DFT results

| compound | space group | system | method | remark | result |
|---|---|---|---|---|---|
| Al3Sc | Pm-3m | free-standing 1.3 nm thick (110) film, 9 atomic layers, both faces Al-terminated, with 4.2 O atoms/nm² adsorbed in an ordered layer on the top face, 300 K, current along [1-10] | PBEsol on rescaled r2SCAN geometries | not checked against measurements | ballistic Landauer conductance per width 6.09 G₀/nm; Sharvin conductance per unit area 0.364 ×10¹⁵ S/m²; conductance per unit cross section relative to bulk in the ballistic limit 0.632; fraction of bulk conductivity at the same constant scattering time 0.291; ballistic conductance normalised by that of the bare film for the same transport direction 0.837 |
| Si vacancy near the SiO2/Si(001) interface (model 3) | - | 3.4 Å into the Si from interface 1, at a site bonded to 4 Si | hybrid DFT (HSE06) | one site in one model | net spin moment of the cell at charge 0 0.00 μ_B; shortest Si-Si distance across the vacancy in charge state 0 2.79 Å |
| Ga2O3 in the amorphous phase | - | O atom (bonded to 3 Ga; 3.82 Å from the defect) at an O vacancy with one H 2.4 Å away (charge -1; as H on metal; the missing O was bonded to 4 Ga; the metals nearest to the vacant site are Ga at 1.2 Å, Ga at 1.5 Å, Ga at 3.2 Å, Ga at 3.4 Å and Ga at 3.4 Å) | DFT (r2SCAN) | such values missed their lab check; a learned potential made the glass; metals trap two of the electrons | ¹⁷O quadrupolar coupling constant C_Q 5.68 MHz; electric field gradient asymmetry parameter 0.19 |
| amorphous Ga-Zn mixed oxide with a molar Ga-to-Zn ratio of 1:1 | - | O atom (bonded to 2 Ga and 2 Zn at 1.83 to 2.47 Å), defect-free, melt-quenched sample 8 | HSE06 on r2SCAN geometries | such values missed their lab check; a learned potential made the glass | ¹⁷O quadrupolar coupling constant C_Q 4.99 MHz |
| 4H-SiC | P63mc | As on Si's site next to S on C's site, in its lowest form at each charge | DD-r2SCAN | the pair may not be bound; not checked against measurements | (2+/1+) defect level above the top of the valence band 1.59 eV; pressure coefficient of the energy separation from the VBM up to the (+2/+1) level 8 meV/GPa; pressure coefficient of E_C − ε(+2/+1) -5 meV/GPa |
| a free-standing (101) film of 8 cation layers cut from polar orthorhombic (Pca21) Hf0.5Zr0.5O2 | - | polar axis c, Hf and Zr in alternate planes, with 1 × (O added as a peroxide) on each face per 37 Å² cell | r2SCAN+rVV10 | not checked against measurements; the bare film is only metastable; it may have no barrier to the lower form; only metastable | ΔIP vs. bare film (bulk VBM reference, mean of both surfaces) 0.74 eV |
| diamond cubic Si | Fd-3m, no. 227 | pair made of a chlorine interstitial defect and substitutional selenium, charge 0, Cs symmetry, atom: the defect's Cl, with 1 Si as neighbours | DFT (r2SCAN) | a nearby empty level may soften the modes too much | Einstein frequency along the stiffest axis (all other atoms fixed) 434 cm-1; middle principal Einstein frequency of the atom with the rest of the lattice held fixed 107 cm-1; lowest principal Einstein frequency of the atom with the rest of the lattice held fixed 69 cm-1 |
| InSb:S (F-43m, N_S = 9.0×10²⁰ cm⁻³, 6.25% of Sb sites) | - | ordered doping with neutral centers, lattice parameters constrained to undoped r2SCAN+rVV10 values, excluding spin-orbit coupling | TASK on r2SCAN geometries | not checked against measurements; the mass is rough, as the band is strongly mixed | band velocity at E_F normalised to the undoped value after correction for band folding by the dopant array 0.92 |
| wurtzite ZnO | P6_3mc, no. 186 | rhenium atom occupying a zinc lattice site, spin-polarized, total moment 2 μB at charge state +3 and 3 μB at charge state +2 | hybrid DFT (HSE06) | such barriers missed their lab check, and real ones can be far lower | classical barrier for hole capture at charge state +2 (configuration-coordinate diagram) 0.11 eV |
| cubic AlAs | F-43m, no. 216 | constant hydrostatic P = 8 GPa, tension ∥ [111], other σ_ij relaxed, σ and ε referenced to the state under P alone | DFT (r2SCAN) | - | ρv² of the slowest elastic wave at 20% elongation 12.7 GPa |
| an O vacancy near the interface of amorphous La2O3 on amorphous SiO2 | - | 3.1 Å into the amorphous La2O3 from interface 1, at a site bonded to 4 La, Fermi level at the VBM of amorphous La2O3, against O2 molecules | DFT (r2SCAN) | one site in one model; a charge may be bound only by the small cell; not checked against measurements | defect formation energy in charge state -1 9.58 eV |
| unsupported (-101) nanosheet comprising 8 cationic layers of m-HfO2 (P21/c) | - | 5 H2O adsorbed on each surface per 35 Å² cell | r2SCAN+rVV10 | not checked against measurements; some molecules are loosely bound and turn easily; sensitive to the arrangement of H; the k-mesh can miss a band edge | bulk-referenced electron affinity (average of the two surfaces) 1.40 eV |
| bare W(110) | - | one impact of a neutral 25 eV Kr atom, incident along the normal, aimed at a point 0.1 Å from the highest W atom, on a line that passes 0.10 Å from W at the top and 1.48 Å from W 2.1 Å below the top, slab at 0 K, depths below the host's highest atom, negative above it | r2SCAN molecular dynamics | one trajectory, not a mean | potential energy change at 61.9 fs 6.98 eV; potential energy change at 79.8 fs 9.73 eV; potential energy change at 97.1 fs 9.93 eV; potential energy change at 114.2 fs 12.95 eV; potential energy change at 157.8 fs 13.77 eV; potential energy change at 367.8 fs 7.57 eV |
| reaction MoO2(acac)2* → MoO2(acac)* + acac* on Mo(110) precovered with 14.3 Zn per nm² | - | 1.75 nm² cell, acac: acetylacetonate | optB88-vdW//rev-vdW-DF2 | the same calculation in rev-vdW-DF2 missed its lab check on clean surfaces' barriers; DFT didn't follow the whole path; it binds differently on the clean surface | transition-state energy relative to that on the clean surface, both referenced to the gas phase 4.98 eV |
| amorphous multicomponent oxide with In, Ga and Zn cations in a mole ratio of 1:3:6 | - | O atom (neighbours Ga at 1.84 Å (which has 4 O), Zn at 1.91 Å (4 O), Zn at 2.07 Å (4 O); 2.6 Å from the defect) at interstitial H (charge -1; as H on metal; nearest metals Zn at 1.6 Å, Zn at 1.8 Å, Ga at 2.5 Å, Zn at 3.1 Å and Zn at 3.3 Å) | HSE06 on r2SCAN geometries | such values missed their lab check; a learned potential made the glass; usually not the lowest form at this charge | ¹⁷O quadrupolar coupling constant C_Q 4.75 MHz; electric field gradient asymmetry parameter 0.11 |
| interstitial oxygen near the interface between amorphous ZrO2 and the underlying amorphous Al2O3 | - | 5.3 Å into the amorphous ZrO2 from interface 1, bonded to 1 O + 2 Zr at charge +2, bonded to 3 Zr at charge -2, Fermi level at the VBM of amorphous ZrO2, against O2 molecules | DFT (r2SCAN) | one site in one model; not checked against measurements | defect formation energy in charge state +1 -0.12 eV; defect formation energy in charge state 0 0.53 eV |
| short-circuited Ni(001)/PbZr0.5Ti0.5O3(001)/Ni(001) capacitor with a tetragonal P4mm film | - | 17 cation monolayers, PbO-terminated, ordered alloy, fcc Ni electrodes pseudomorphically strained to the film, single domain | PBEsol with a finer k-mesh on r2SCAN+rVV10 geometries | the same calculation in HSE06 missed its lab check; an interface reacted | Schottky barrier for electrons Φ_Bn (P away from the contact) 1.08 eV; Schottky barrier for electrons Φ_Bn (P toward the contact) 0.92 eV; E_F − E_V at the interface that the polarisation points away from 1.31 eV; hole SBH at the interface on the head side of the polarization vector 1.47 eV |
| amorphous multicomponent oxide with In, Ga and Zn cations in a mole ratio of 10:1:1 | - | Ga atom (bonded to 4 O; 3.66 Å from the defect) at interstitial H (charge -1; as a hydroxyl; nearest metals In at 2.5 Å, In at 2.6 Å, In at 2.7 Å, In at 2.7 Å and In at 3.0 Å) | DFT (r2SCAN) | such values missed their lab check; a learned potential made the glass; it may ionize in a larger cell; metals trap two of the electrons, and in HSE06 such forms are almost never as stable as charge +1; includes a lasting rearrangement of the glass | NQCC C_Q for Ga-71 14.8 MHz; electric field gradient asymmetry parameter 0.09 |
| amorphous In-Ga mixed oxide with a molar In-to-Ga ratio of 3:1 | - | O atom (bonded to 3 In; to 4 In without the defect; 3.25 Å from the defect) at interstitial H (charge +1; as a hydroxyl; nearest metals In at 2.7 Å, In at 2.7 Å, In at 2.8 Å, Ga at 3.1 Å and In at 3.5 Å) | DFT (r2SCAN) | such values missed their lab check; a learned potential made the glass | ¹⁷O quadrupolar coupling constant C_Q 4.09 MHz; electric field gradient asymmetry parameter 0.21 |
| amorphous Ga-Zn mixed oxide with a molar Ga-to-Zn ratio of 2:1 | - | Zn atom (bonded to 4 O; 2.81 Å from the defect) at an O vacancy holding two H (charge +2; as one H on metal and a hydroxyl; the missing O was bonded to 2 Ga and 2 Zn; nearest metals Ga at 1.7 Å, Ga at 2.3 Å, Zn at 2.4 Å, Zn at 2.5 Å and Ga at 3.5 Å) | LAK on r2SCAN geometries | such values missed their lab check; a learned potential made the glass | ⁶⁷Zn NQCC (C_Q) -22.0 MHz |
| amorphous SiO2 with 4.1 F per nm² | - | etch step (*O)3SiF + HF(g) + H2O(g) → (*O)2SiF2 + *OH + H2O(g) (HF breaking the Si-O back bond, with H2O as the proton's relay), at the Si that starts bonded to F at 1.56, O at 1.61, O at 1.62 and O at 1.64 Å, whose 1.64 Å bond breaks, 1.45 nm² cell | r2SCAN+rVV10 | one patch of a glass that a learned potential made; one site of one small amorphous model; the surface is metastable, as it has a lower form; charges from the smooth valence density | q_Bader(reacting Si) at the TS 3.28 e; q_Bader(reacting F) at the TS -0.83 e |
| otherwise H-covered diamond(110) | - | reaction CH3* + H* → CH4(g) (recombinative desorption) at two bonded surface atoms (C-CH3 and C-H), 1.07 nm² cell | HSE06-D3(BJ)//r2SCAN+rVV10 | not checked against measurements | reaction energy to the separated products 2.15 eV; reaction energy, final state = products on the surface before desorption 1.99 eV; desorption energy of the gaseous product 0.16 eV |
| Ge-I | - | pair made of substitutional indium and substitutional carbon, at the measured lattice, charge -1, C3v symmetry, atom: the defect's C, with 3 Ge and 1 In as neighbours | DFT (r2SCAN) | - | Einstein frequency along the stiffest axis (all other atoms fixed) 528 cm-1; middle principal Einstein frequency of the atom with the rest of the lattice held fixed 528 cm-1; lowest principal Einstein frequency of the atom with the rest of the lattice held fixed 501 cm-1 |
| β-Si3N4 (10-10) surface without adsorbates | - | O atom (in C2H3O2; bonded to C, and to Si of the surface; one of 2 alike) of reacted acetic acid (split into C2H3O2 (on Si) and H (on N)), areal coverage of 0.76 per square nanometer | r2SCAN ΔSCF on r2SCAN+rVV10 geometries | not checked against measurements; other products may be lower; less sure, as electrons probably drifted into a level that the hole pulls down | O 1s BE shift (reference: O attached to C in AcOH vapor) 2.17 eV; electronic relaxation part of the oxygen 1s XPS shift, referenced to O attached to C in AcOH vapour -1.66 eV |